First-principles data

Au₂COSc₆ (space group No. 225) by r2SCAN → calculated energy band gap 0.00 eV
TiRhIrIn (space group I-4m2) by r2SCAN → calculated energy band gap 0.00 eV